compound & case & method & remark & result \\
\hline
SiF4 adsorbed on a free monolayer of MoS2, with one top S in 16 missing & coverage 0.72 per nm², intact & r2SCAN+rVV10 & not checked against measurements & adsorption energy E$_{ads}$ (negative = exothermic) -0.27 eV \\
second intermediate in the aqueous cleavage of the Si-Si bond of SiF2-Si on an edge of a ten-atom cage cut from silicon and capped with H, as on a (100) face (a cluster model of silicon) by OH⁻ with N(CH3)4⁺ & 3 further explicit waters, etchant at 1 mol/L, its parts already together, associative path; at this point: with the bond broken and a new group on the center & ωB97M-V/SMD//B3LYP-D4 & - & net atomic charge of the silicon centre from intrinsic atomic orbitals 1.64 e; partial charge on the leaving silicon from intrinsic atomic orbital analysis -0.39 e; Wiberg index of the Si–O bond just formed 0.79 \\